First-principles data

Cu3Au [Pm-3m], coherent twin boundary on (111), under 2% tensile biaxial strain in the plane / DFT-r2SCAN (remark: not checked against measurements) / fault energy per unit area 36.8 mJ/m²
InGaZnO4 [P2/m], interstitial S, with its cations ordered, in the lowest form on its migration path / DFT-HSE06 (remark: a rival form or path lies close; not checked against measurements) / minimum principal component of the elastic dipole tensor, charge state +2, Fermi level at the valence band maximum (positive for expansion) 15.6 eV / middle of the three eigenvalues of the elastic dipole P, charge state q = +2, Fermi level pinned at the VBM, P > 0 for expansion 22.8 eV / highest elastic dipole principal value for the defect with charge +2, Fermi level at the top of the valence band (expansion positive) 30.2 eV
gaseous IrCl(NH2), name: amidochloroiridium / ωB97M-V//ωB97X-D3(BJ) (remark: a ground state's spin is unsure) / cation relaxation energy (E_relaxed − E_neutral geometry) -0.17 eV
non-crystalline SiCN hydrogenated to 39 at.% H (cell formula Si36N22C28H54), one Xe atom, at one cell's bottleneck, in a ring of 13 Si, 10 C and 3 N atoms, centred 1.63 Å from the nearest atom of the undisturbed glass, closest contact Xe to H 2.60 Å / transition-state theory on r2SCAN+rVV10 (remark: not checked against measurements; the glass is a bond-switching model; uncertain by an order of magnitude or more; a real film may be far more permeable) / log₁₀ gas permeability in mol·m/(m²·s·Pa), that cell, dilute limit, 25 °C -39.5 / log₁₀ gas permeability in mol·m/(m²·s·Pa), that cell, dilute limit, 200 °C -30.3 / log₁₀ gas permeability in mol·m/(m²·s·Pa), that cell, dilute limit, 400 °C -25.5
2H-aluminum nitride, beryllium substituting for aluminum (Be_Al), charge -1, no free-carrier scattering, 1e20 defects/cm³ / PBEsol (partly with r2SCAN force constants) + T-matrix and Boltzmann transport (remark: the same calculation in r2SCAN missed its lab check on dopants that give free carriers; the defect's scattering is probably a little low) / mode-averaged phonon-defect scattering rate at 2 THz with only the interatomic force constants (IFCs) perturbed 0.053 ns⁻¹ / mode-averaged phonon-defect scattering rate at 3 THz with only the interatomic force constants (IFCs) perturbed 0.38 ns⁻¹ / mode-averaged phonon-defect scattering rate at 4 THz with only the interatomic force constants (IFCs) perturbed 1.4 ns⁻¹ / mode-averaged phonon-defect scattering rate at 6 THz with only the interatomic force constants (IFCs) perturbed 11 ns⁻¹ / mode-averaged phonon-defect scattering rate at 8 THz with only the interatomic force constants (IFCs) perturbed 45 ns⁻¹ / mode-averaged phonon-defect scattering rate at 12 THz with only the interatomic force constants (IFCs) perturbed 110 ns⁻¹
intermediate in the aqueous cleavage of the Al-O bond of [Al(OH)3-OSi(OH)3]⁻ (a cluster model of a silicate of Al) by F⁻, 3 further explicit waters, etchant at 1 mol/L, a path on which the metal first binds the new group; at this point: with the bond whole and a new group other than water on the metal / B3LYP-D4/C-PCM (remark: continuum solvation is poor at so high a charge) / Al–O distance to the leaving group 1.743 angstrom / length of the new Al-F bond 1.720 angstrom / angle θ between the newly formed bond and the bond to the leaving group (LG) 108 °
molybdenum (Mo) [#229], freestanding 0.22-nm-thick (110)-oriented thin film, 1 atomic layer, 300 K, current along [001] / RPBE on rescaled r2SCAN geometries (remark: not checked against measurements; the relaxation wasn't fully converged; functionals differ widely on its moments) / ballistic conductance per unit width G/W 10.9 G₀/nm / G_ballistic/A 3.77 ×10¹⁵ S/m² / ballistic conductance per unit area relative to bulk 3.02 / conductivity normalised by its bulk value at the same constant τ 2.44
P segregated at the Σ5 (210)[001] symmetric tilt grain boundary in fcc Ir, one solute atom per 0.83 nm² / DFT-r2SCAN (remark: not checked against measurements; the fracture surfaces are metastable) / E_seg^FS (substitutional site in bulk Ir → most stable site on either fracture surface, negative = bound) -4.16 eV
CdI2-type hafnium disulfide, boron interstitial (B_i) / r2SCAN+rVV10 (remark: the guest may have taken a host atom's site) / boron Bader net charge at a total defect charge of +3 1.76 e
zinc-blende gallium arsenide, hydrogen–vacancy defect pair (H_i–V_Ga), charge -1, spin 1/2, about Cs symmetry, nucleus: H with 1 As at 1.51 Å, part of the defect, 2.86 Å from the atom with the most spin / r2SCAN on HSE06 geometries (remark: probably depends on the cell's size) / isotropic ¹H HFCC a_iso 0.09 MHz / ¹H anisotropic hyperfine constant b (A∥ = a + 2b) -1.18 MHz / spin density integrated over the atom's Voronoi cell 0.014 electrons
free pair of neutral calcium and hafnium atoms, lowest electronic state found, head-on collision, by centre-of-mass energy / scalar-relativistic Hartree-Fock (remark: not checked against measurements) / internuclear separation at closest approach for E = 300 eV 0.843 angstrom / internuclear separation at closest approach for E = 1000 eV 0.605 angstrom / internuclear separation at closest approach for E = 3000 eV 0.4314 angstrom
wurtzite ZnO [P63mc], Mg on Zn's site next to interstitial H, charge +1, Cs symmetry, local vibrational mode: the highest of 7 found about its light atoms, mainly a stretch of O-H / DFT-r2SCAN / harmonic vibrational frequency 3692 cm⁻¹ / wavenumber ν̃ in the harmonic approximation for ²H on the defect's H site 2685 cm⁻¹ / ¹⁸O-labelled mode wavenumber in the harmonic approximation (label replacing one ¹⁶O at 0.97 Å from the H of the defect) 3680 cm⁻¹